First-principles data

Task: estimate the r2SCAN+rVV10 result for TaSb2(20-1) (C2/m)/SiO2(100) (I-42d).
Answer: interfacial dipole energy -0.15 eV

Task: estimate the r2SCAN with HSE06 band edges result for a C-on-O substitution in triclinic Zr2ON2 [#1] (site 1a at 0.29 0.3 0.82, in the growth that favours it most) (remark: further charges may be stable).
Answer: formation energy at the VBM for charge state +3 -0.60 eV

Q: What does r2SCAN give for tetragonal Na2IrF6 [#136]?
A: The principal EFG component Vzz at the Ir site is -42.9 ×10²¹ V/m² and the η of the EFG at Ir is 0.13.

Task: estimate the r2SCAN result for 197Au Mössbauer spectroscopy of monoclinic Ca8Au2Zn [#8].
Answer: quadrupolar splitting for Au -0.86 mm/s, principal EFG component Vzz at the Au site -7.48 ×10²¹ V/m² and η of the EFG at Au 0.73

Task: estimate the HSE06 result for a random solid solution of Sn0.938Rh0.062S [#62] (remark: The cell didn't keep the structure that is given, since its layers have bonded to each other (one Rh-S contact between them has closed from 3.23 to 2.38 Å), so its values are those of a distorted form).
Answer: calculated bandgap energy 0.73 eV

Task: estimate the r2SCAN result for tetragonal BaNiAuGa2 [#129].
Answer: principal EFG component Vzz at the Au site -2.00 ×10²¹ V/m², η of the EFG at Au 0.00, size of the Au NMR quadrupolar coupling CQ 26.5 MHz and highest NQR transition frequency for Au 13.3 MHz

Task: estimate the r2SCAN result for amorphous Co0.69B0.24Zr0.07 alloy (remark: a learned potential made the glass; the density missed its lab check).
Answer: mean coordination by solid-angle shells 11.975 and mean bond length by solid-angle shells 2.432 Å

Q: What does HSE06 give for triclinic Rb2Fe2Br7 [#1]?
A: The magnitude of the largest Fe magnetic moment within atomic spheres is 3.92 μB and the magnitude of the largest Br magnetic moment within atomic spheres is 0.15 μB.

Q: What does HSE06 with spin–orbit coupling give for p-type carriers in orthorhombic Ba2Ge [#62]?
A: The thermoelectric power at 900 K and a carrier density of 1e+18 cm⁻³ is -23 μV/K.

Q: What does r2SCAN give for 197Au Mössbauer spectroscopy of orthorhombic YAuZn2 [#63]?
A: The quadrupolar splitting for Au is -1.62 mm/s, the principal EFG component Vzz at the Au site is -13.5 ×10²¹ V/m² and the η of the EFG at Au is 0.91.

Task: estimate the r2SCAN with spin–orbit coupling result for tetragonal NbFeRh2 [#123].
Answer: local orbital moment on Rh for spin quantisation along the c axis 0.010 μB, orbital moment μL of Fe for spins parallel to the a axis 0.053 μB and orbital moment μL of Rh for spins parallel to the a axis 0.013 μB

Task: estimate the r2SCAN with spin–orbit coupling result for tetragonal MnPt9Al2 [#123].
Answer: anisotropy constant K -0.76 MJ/m³ and E_MCA -0.84 meV per magnetic atom

Q: What does r2SCAN+rVV10 with HSE06 band edges give for Mn on Si's site in SiS2 [P21/c] (in the growth that favours it most)?
A: The E_form (EF at midgap) is 1.22 eV.

Q: What does r2SCAN with HSE06 band edges give for S on F's site in hexagonal RbMgF3 [P63/mmc] (site 12k at 0.17 0.33 0.58) (remark: further charges may be stable)?
A: The trap level Et − Ev (+3/+2) is 1.16 eV.

Q: What does r2SCAN with spin–orbit coupling give for orthorhombic Ca2FeGaO5 [#62]?
A: The orbital magnetic moment of iron with spins along the b axis is 0.017 μB and the local orbital moment on Fe for spin quantisation along the c axis is 0.016 μB.

Task: estimate the GW (G0W0@r2SCAN) result for tetragonal CuInSnSe4 [#82].
Answer: calculated bandgap energy 1.28 eV
Experiment gives CuInSnSe4 (tetragonal) a band gap of 0.71 eV.